Relaxed structures from a DFT study of these cases:
- tricarbonyl(cycloheptatriene)molybdenum adsorbed on a full inhibitor layer of butylphosphonic acid (bound by BuPO3H2 → PC4H10O3* + ½ H2; 5.4 per nm²) on bare W(110)
- the reaction [C4H11O3P]* + Mo(cht)(CO)3 → [C4H11O3P]Mo(cht)(CO)2* + CO (Mo(cht)(CO)3 = tricarbonyl(cycloheptatriene)molybdenum) at a full inhibitor layer of butylphosphonic acid (bound by BuPO3H2 → PC4H10O3* + ½ H2; 5.4 per nm²) on bare W(110)
- the reaction Mo(cht)(CO)3 → Mo(cht)(CO)2* + CO* (Mo(cht)(CO)3 = tricarbonyl(cycloheptatriene)molybdenum) at a full inhibitor layer of butylphosphonic acid (bound by BuPO3H2 → PC4H10O3* + ½ H2; 5.4 per nm²) on bare W(110)
- the reaction Mo(cht)(CO)3 → C10H7MoO3* + H* (by C-H scission; Mo(cht)(CO)3 = tricarbonyl(cycloheptatriene)molybdenum) at a full inhibitor layer of butylphosphonic acid (bound by BuPO3H2 → PC4H10O3* + ½ H2; 5.4 per nm²) on bare W(110)
- tricarbonyl(cycloheptatriene)molybdenum adsorbed on a full inhibitor layer of butylphosphonic acid (bound by BuPO3H2 → PC4H10O3* + ½ H2; 5.4 per nm²), less one molecule per cell, on bare W(110)
- the reaction [C4H10O3P]* + Mo(cht)(CO)3 → [C4H10O3P]Mo(cht)(CO)2* + CO (Mo(cht)(CO)3 = tricarbonyl(cycloheptatriene)molybdenum) at a full inhibitor layer of butylphosphonic acid (bound by BuPO3H2 → PC4H10O3* + ½ H2; 5.4 per nm²), less one molecule per cell, on bare W(110)
- the reaction Mo(cht)(CO)3 → Mo(cht)(CO)2* + CO* (Mo(cht)(CO)3 = tricarbonyl(cycloheptatriene)molybdenum) at a full inhibitor layer of butylphosphonic acid (bound by BuPO3H2 → PC4H10O3* + ½ H2; 5.4 per nm²), less one molecule per cell, on bare W(110)
- the reaction Mo(cht)(CO)3 → C10H7MoO3* + H* (by C-H scission; Mo(cht)(CO)3 = tricarbonyl(cycloheptatriene)molybdenum) at a full inhibitor layer of butylphosphonic acid (bound by BuPO3H2 → PC4H10O3* + ½ H2; 5.4 per nm²), less one molecule per cell, on bare W(110)

They can include metastable forms and reference structures, such as a clean host or a free molecule. Learned potentials proposed many of the starting structures, and made any amorphous part.

A slab (C28H70O21P7W84), relaxed in r2SCAN+rVV10 with the first 42 atoms held:
210
Lattice="12.9382 0 0 -5.9863 11.47 0 0 0 30" pbc="T T F"
W 3.862 0.273 6
W 11.586 0.819 6
W 6.373 1.365 6
W 1.159 1.912 6
W 8.883 2.458 6
W 3.669 3.004 6
W -1.545 3.55 6
W 6.179 4.096 6
W 0.965 4.643 6
W 8.69 5.189 6
W 3.476 5.735 6
W -1.738 6.281 6
W 5.986 6.827 6
W 0.772 7.374 6
W 8.497 7.92 6
W 3.283 8.466 6
W -1.931 9.012 6
W 5.793 9.558 6
W 0.579 10.104 6
W -4.635 10.651 6
W 3.09 11.197 6
W 0 0 8.235
W 7.724 0.546 8.235
W 2.51 1.092 8.235
W 10.235 1.639 8.235
W 5.021 2.185 8.235
W -0.193 2.731 8.235
W 7.531 3.277 8.235
W 2.317 3.823 8.235
W 10.042 4.37 8.235
W 4.828 4.916 8.235
W -0.386 5.462 8.235
W 7.338 6.008 8.235
W 2.124 6.554 8.235
W -3.09 7.101 8.235
W 4.635 7.647 8.235
W -0.579 8.193 8.235
W 7.145 8.739 8.235
W 1.931 9.285 8.235
W -3.283 9.832 8.235
W 4.441 10.378 8.235
W -0.772 10.924 8.235
W -1.538 3.549 10.434
W 3.864 0.285 10.472
W 11.587 0.824 10.469
W 6.369 1.368 10.483
W 1.156 1.909 10.475
W 8.895 2.459 10.455
W 3.667 3.012 10.492
W 6.179 4.1 10.476
W 0.973 4.638 10.48
W 8.691 5.19 10.47
W 3.48 5.737 10.485
W -1.727 6.284 10.451
W 5.98 6.82 10.484
W 0.788 7.392 10.463
W 8.486 7.909 10.458
W 3.285 8.461 10.48
W -1.936 9.019 10.45
W 5.787 9.552 10.489
W 0.573 10.103 10.464
W -4.646 10.653 10.464
W 3.077 11.182 10.457
W 7.732 0.544 12.631
W 10.239 1.635 12.563
W 7.57 3.267 12.636
W 10.067 4.373 12.634
W -0.399 5.452 12.553
W -3.057 7.116 12.637
W -3.311 9.813 12.589
W 0.005 0.028 12.678
W 2.542 1.065 12.668
W 5.051 2.196 12.706
W -0.216 2.731 12.699
W 2.328 3.829 12.662
W 4.841 4.91 12.738
W 7.375 6 12.685
W 2.062 6.567 12.676
W 4.605 7.619 12.69
W -0.588 8.189 12.66
W 7.123 8.725 12.685
W 1.936 9.327 12.69
W 4.441 10.375 12.659
W -0.786 10.93 12.65
O -0.215 2.677 14.845
O 7.658 3.168 14.79
O 5.002 5.05 14.832
O 7.616 5.986 14.833
O -3.018 7.115 14.812
O -0.501 8.168 14.758
O 1.83 9.285 14.83
O 6.88 11.426 14.799
O 2.76 0.84 14.875
O 5.257 2.233 14.933
O 4.506 7.529 14.881
O 7.023 8.858 14.859
O -3.255 9.82 14.906
O -0.972 10.934 14.857
H 9.054 3.866 15.033
O 9.764 4.578 14.957
O 1.605 6.77 14.957
O 4.745 10.095 14.963
H 2.673 2.57 15.09
O 2.241 3.467 15.09
H -2.91 8.91 15.095
H 4.403 9.16 15.086
H 6.609 0.05 15.201
O 7.324 0.735 15.232
P 9.043 5.991 15.326
P 0.928 8.152 15.297
P 6.334 10.124 15.327
P -2.402 11.117 15.34
P 6.68 2.196 15.434
H 0.844 5.655 15.445
P 0.757 3.421 15.699
P 4.685 6.246 15.708
O 0.376 4.891 15.973
H 2.607 6.247 15.971
O 3.384 5.983 16.553
H 6.57 7.258 16.66
H -1.76 5.229 17.042
H 6.496 5.567 17.047
C 5.898 6.477 17.02
H 11.336 0.703 17.065
H 1.12 1.603 17.149
C 9.156 5.99 17.118
C 0.701 8.303 17.078
C 6.326 10.247 17.123
C -2.405 11.152 17.143
C 6.845 2.609 17.182
H 6.493 3.644 17.246
H -1.886 6.952 17.247
H 0.04 9.176 17.155
H 7.931 2.633 17.34
C 0.889 2.661 17.312
H 2.93 0.517 17.421
H 0.11 7.438 17.399
H 7.328 10.576 17.419
H 4.273 10.834 17.367
H -1.396 11.443 17.437
H 8.628 5.104 17.484
H 8.625 6.864 17.503
H -3.717 9.455 17.528
C -2.322 6.004 17.569
H 2.579 9.243 17.571
H 6.168 9.257 17.559
C 5.262 11.229 17.617
H 2.904 3.307 17.748
H -0.115 2.7 17.75
H -2.026 9.147 17.872
C -2.809 9.909 17.939
H 2.47 7.558 18.049
C 1.903 8.489 17.991
H 6.49 0.724 18.168
H 5.103 1.817 18.164
C 1.909 3.369 18.205
H 1.672 4.438 18.233
C 6.192 1.776 18.27
C 5.353 6.791 18.411
H 4.755 7.709 18.391
H 4.668 6 18.733
H 9.994 1.724 19.046
H -1.771 3.693 19.045
C 11.323 0.021 19.115
C -2.154 5.822 19.075
H 7.156 7.737 19.092
H 12.241 0.576 19.349
H 9.472 4.1 19.309
H 1.024 9.916 19.34
H 9.191 0.21 19.442
H 7.086 6.021 19.425
H -1.127 6.089 19.35
C 6.483 6.938 19.425
C 1.459 8.909 19.389
C -3.03 10.306 19.399
C 10.498 4.402 19.54
H -3.923 10.941 19.452
C 10.104 0.791 19.602
H 2.275 1.78 19.613
C 1.957 2.828 19.627
H -2.808 6.519 19.605
C 6.574 2.273 19.661
H 0.647 8.249 19.719
H 5.417 10.537 19.65
H -2.193 10.936 19.719
H 7.665 2.273 19.755
H 6.261 3.32 19.761
H 0.947 2.836 20.055
H 3.905 3.66 20.084
H -3.986 8.474 20.061
H 3.433 9.479 20.076
H -2.254 8.547 20.388
C 2.588 8.87 20.406
C -3.172 9.138 20.359
C 2.895 3.646 20.504
H 2.955 7.849 20.535
H 10.633 4.291 20.618
H 2.556 4.683 20.572
H 6.305 0.4 20.716
H 10.163 1.038 20.664
H 4.872 1.43 20.706
C 5.962 1.437 20.775
C 5.998 7.235 20.836
H 5.451 8.18 20.873
H 5.323 6.451 21.19
H 2.273 9.241 21.384
H -3.38 9.484 21.373
H 2.961 3.246 21.518
H 6.83 7.303 21.539
H 6.231 1.821 21.76
